Relaxed structures from a DFT study of SiH3CH3 adsorbed on Si-terminated CoSi2(111) precovered with 6.3 CH2CHCH2 per nm²

They can include metastable forms and reference structures, such as a clean host or a free molecule. Learned potentials proposed many of the starting structures, and made any amorphous part.

A slab (C22Co36H41Si73), relaxed in rev-vdW-DF2 with the first 54 atoms held:
172
Lattice="11.3475 0 0 -5.6737 9.8272 0 0 0 32.5" pbc="T T F"
Si 0 2.184 6
Si 3.782 2.184 6
Si 7.565 2.184 6
Si -1.891 5.46 6
Si 1.891 5.46 6
Si 5.674 5.46 6
Si -3.782 8.735 6
Si 0 8.735 6
Si 3.782 8.735 6
Co 1.891 1.092 6.772
Co 5.674 1.092 6.772
Co 9.456 1.092 6.772
Co 0 4.368 6.772
Co 3.782 4.368 6.772
Co 7.565 4.368 6.772
Co -1.891 7.643 6.772
Co 1.891 7.643 6.772
Co 5.674 7.643 6.772
Si 0 0 7.544
Si 3.782 0 7.544
Si 7.565 0 7.544
Si -1.891 3.276 7.544
Si 1.891 3.276 7.544
Si 5.674 3.276 7.544
Si -3.782 6.552 7.544
Si 0 6.552 7.544
Si 3.782 6.552 7.544
Si 1.891 1.092 9.088
Si 5.674 1.092 9.088
Si 9.456 1.092 9.088
Si 0 4.368 9.088
Si 3.782 4.368 9.088
Si 7.565 4.368 9.088
Si -1.891 7.643 9.088
Si 1.891 7.643 9.088
Si 5.674 7.643 9.088
Co 0 0 9.86
Co 3.782 0 9.86
Co 7.565 0 9.86
Co -1.891 3.276 9.86
Co 1.891 3.276 9.86
Co 5.674 3.276 9.86
Co -3.782 6.552 9.86
Co 0 6.552 9.86
Co 3.782 6.552 9.86
Si 0 2.184 10.633
Si 3.782 2.184 10.633
Si 7.565 2.184 10.633
Si -1.891 5.46 10.633
Si 1.891 5.46 10.633
Si 5.674 5.46 10.633
Si -3.782 8.735 10.633
Si 0 8.735 10.633
Si 3.782 8.735 10.633
Si 1.866 3.25 12.144
Si -1.885 3.284 12.15
Si 5.662 3.256 12.132
Si 3.788 6.529 12.132
Si -5.657 9.811 12.148
Si -1.927 9.789 12.148
Si 1.897 9.814 12.119
Si -3.756 6.532 12.158
Si -0.04 6.507 12.16
Co -0.033 8.702 12.907
Co 3.74 2.148 13.002
Co 7.535 2.155 12.996
Co 1.861 5.426 12.983
Co 5.658 5.426 13.021
Co 3.763 8.707 12.994
Co -0.019 2.185 13.058
Co -1.899 5.446 13.134
Co -3.782 8.692 13.083
Si 5.653 1.054 13.484
Si 9.443 1.069 13.504
Si 3.764 4.352 13.527
Si 1.865 7.628 13.47
Si 5.658 7.621 13.535
Si 1.871 1.065 13.579
Si 7.555 4.339 13.553
Si 0.015 4.38 13.659
Si -1.846 7.655 13.697
Si 4.506 2.571 15.214
Si 0.56 9.05 15.196
Si 8.241 2.5 15.261
Si 0.718 2.59 15.315
Si 2.568 5.836 15.257
Si 6.358 5.812 15.303
Si 4.47 9.112 15.294
Si -1.238 5.837 15.437
Si -3.114 9.102 15.392
Co 2.558 8.072 15.523
Co 6.371 1.42 15.566
Co 2.628 1.49 15.647
Co 10.192 1.471 15.553
Co 4.473 4.756 15.625
Co 6.348 8.005 15.617
Co 8.244 4.681 15.663
Co 0.7 4.783 15.932
Co -1.257 8.008 16.029
Si 0.694 0.409 16.645
Si 8.239 0.379 16.611
Si 4.515 0.477 16.61
Si -1.276 3.564 16.595
Si 2.678 3.63 16.607
Si 6.331 3.614 16.625
Si 4.436 6.939 16.605
Si 0.793 7.003 16.594
Si -3.205 6.852 16.693
C 0.656 4.393 18.047
C -0.876 8.264 18.106
C -0.487 3.437 18.318
C 0.509 7.687 18.336
H 9.763 0.271 18.432
H -0.126 2.406 18.395
C 2.052 3.895 18.382
H 2.917 6.616 18.418
C -1.03 9.742 18.418
C 8.752 0.707 18.479
H 8.913 1.798 18.486
C 6.326 3.286 18.519
H 0.432 5.358 18.499
H 6.721 6.155 18.463
C 3.914 7.095 18.465
H 1.248 8.485 18.459
C -4.814 9.781 18.545
H 4.279 2.436 18.617
H 6.983 2.404 18.58
C -3.622 6.606 18.555
H -1.625 7.654 18.605
H 3.723 8.163 18.624
H 5.919 8.865 18.59
H -3.767 9.44 18.552
H -2.571 4.733 18.932
H 2.665 4.657 18.883
H 3.723 0.14 18.972
H 5.495 0.344 18.968
H 2.05 2.988 19.003
H 6.841 4.088 19.067
H -3.776 7.565 19.066
C 5.042 2.953 19.206
H -1.044 3.669 19.237
H 0.563 7.038 19.224
C -2.758 5.716 19.367
H 4.886 5.457 19.561
C 4.667 6.526 19.612
C 8.118 0.3 19.768
C 0.605 0.754 19.778
H -0.434 1.021 19.994
H 2.316 9.057 19.955
C 4.788 3.21 20.493
H 2.587 0.83 20.568
C -2.221 6.015 20.556
C 1.531 1.087 20.687
H 7.904 2.221 20.669
C 5.028 7.206 20.709
C 7.784 1.138 20.759
H 4.815 8.272 20.83
H 3.839 2.932 20.955
H -2.378 6.988 21.032
H 5.518 3.719 21.13
H 0.857 4.983 21.059
H -1.61 5.292 21.102
H 2.54 5.556 21.206
H 5.562 6.716 21.526
H 0.694 8.007 21.539
H 1.258 1.629 21.595
H 7.371 0.762 21.696
C 1.605 5.382 21.76
H 1.802 4.611 22.521
Si 1.022 6.972 22.568
H -0.207 6.737 23.385
H 2.082 7.527 23.462
